Computed values

With AM05, we obtain for Hf2Zr2H7O (Pm) (2 + 2 superlattice) (remark: doubtful) a density of states within about 0.4 eV of the Fermi level of 0.287 states/eV per atom.
Calculations on C15 ZrFe2 (Fd-3m) with PBEsol yield a lattice constant a of 6.918 Å, a density of 8.141 g/cm³, a mean distance to the nearest neighbour of 2.587 Å and a mean distance from Zr to its 16 nearest neighbours of 2.900 Å. When it is measured, a = 7.064 Å (C15) and the density is 7.7 g/cm³.